Calculated properties

Within G0W0@ωB97X-D3(BJ)//ωB97X-D3(BJ), gaseous Si(allyl)H3 (name: (allyl)silane) (remark: not checked against measurements) is found to have a binding energy of the occupied level numbered 11 from the HOMO, degenerate sets counted once of 22.4 eV and a binding energy of the occupied level numbered 12 from the HOMO, degenerate sets counted once of 25.1 eV.